At the r²SCAN level, As substituting for Si at the Σ5 (310)[001] symmetric tilt grain boundary in diamond-cubic Si (substituting for Si 1.9 Å from the boundary plane, charge +1, one solute atom per 0.94 nm²) (remark: not checked against measurements; no finite-size charge correction) shows a solute binding energy relative to a substitutional site in bulk Si, negative if bound of -0.14 eV.